* triclinic Pd13Si2 in P-1, No. 2: r2SCAN rigidity modulus 36 GPa, E-modulus 102 GPa
* orthorhombic Ti2NbSn in Cmcm, No. 63: r2SCAN rigidity modulus 61 GPa, E-modulus 159 GPa
* TiAs2O7 in C2/c: r2SCAN+rVV10 rigidity modulus 56 GPa, E-modulus 139 GPa
* tetragonal Ba3ZnON2 in P4/mmm, No. 123: r2SCAN+rVV10 rigidity modulus 31 GPa, E-modulus 80 GPa
* Pd5Se2 in C2/c: r2SCAN+rVV10 rigidity modulus 28 GPa, E-modulus 78 GPa
* orthorhombic ZrMnGe in Pnma, No. 62: r2SCAN rigidity modulus 86 GPa, E-modulus 208 GPa
* tetragonal BaCu8Si4 in I4/mcm, No. 140: r2SCAN rigidity modulus 76 GPa, E-modulus 189 GPa
* monoclinic Ag16Zn8CrSn7Te8S24 in Cm, No. 8: r2SCAN+rVV10 rigidity modulus 16 GPa, E-modulus 44 GPa
* rhombohedral Li6Si in R-3m, No. 166: r2SCAN rigidity modulus 16 GPa, E-modulus 39 GPa
* monoclinic ScHf5N5 in C2/m, No. 12: r2SCAN+rVV10 rigidity modulus 146 GPa, E-modulus 366 GPa
* AlWO4 in C2/m: r2SCAN+U rigidity modulus 153 GPa, E-modulus 385 GPa
* TlIn26P27 in F-43m: r2SCAN+rVV10 rigidity modulus 34 GPa, E-modulus 87 GPa
* cubic V2WMo in F-43m, No. 216: r2SCAN rigidity modulus 65 GPa, E-modulus 178 GPa
* cubic Pa3Ge in Pm-3m, No. 221: r2SCAN rigidity modulus 59 GPa, E-modulus 152 GPa
* tetragonal ZrSnTe in P4/nmm, No. 129: r2SCAN+rVV10 rigidity modulus 60 GPa, E-modulus 148 GPa
* cubic V2TcRu in Fm-3m, No. 225: r2SCAN rigidity modulus 127 GPa, E-modulus 327 GPa
* CaZnGa3 in I-4m2: r2SCAN+rVV10 rigidity modulus 47 GPa, E-modulus 116 GPa
* monoclinic SrSb2S4 in P2_1/c, No. 14: r2SCAN+rVV10 rigidity modulus 19 GPa, E-modulus 48 GPa
* monoclinic Zn16Hf7NbO32 in C2/m, No. 12: r2SCAN rigidity modulus 48 GPa, E-modulus 124 GPa
* hexagonal Sc3Ga in P6_3/mmc, No. 194: r2SCAN rigidity modulus 42 GPa, E-modulus 106 GPa
* orthorhombic Nb4WSe10 in Cmcm, No. 63: r2SCAN+rVV10 rigidity modulus 28 GPa, E-modulus 69 GPa
* tetragonal In2AsSe in P4/mmm, No. 123: r2SCAN rigidity modulus 38 GPa, E-modulus 97 GPa
* triclinic CaNbO4 in P-1, No. 2: r2SCAN rigidity modulus 39 GPa, E-modulus 102 GPa
* GeSi7 in P-43m: r2SCAN+rVV10 rigidity modulus 67 GPa, E-modulus 163 GPa
* orthorhombic YSc2O4 in Cmcm, No. 63: r2SCAN+rVV10 rigidity modulus 103 GPa, E-modulus 262 GPa
* Ga35VN36 in P3m1: r2SCAN rigidity modulus 111 GPa, E-modulus 281 GPa
* LaIr2Si2 in I4/mmm: r2SCAN rigidity modulus 108 GPa, E-modulus 264 GPa
* NdTh2Pd2Si4 in C2/m: r2SCAN rigidity modulus 62 GPa, E-modulus 159 GPa
* fluorite-type NbH2 in Fm-3m: r2SCAN rigidity modulus 83 GPa, E-modulus 216 GPa
* hexagonal Ti6Sn5 in P6_3/mmc, No. 194: r2SCAN rigidity modulus 63 GPa, E-modulus 158 GPa
* tetragonal CoIr3 in P4/mmm, No. 123: r2SCAN rigidity modulus 195 GPa, E-modulus 487 GPa
* monoclinic Ca3Ga2N4 in C2/c, No. 15: r2SCAN+rVV10 rigidity modulus 73 GPa, E-modulus 183 GPa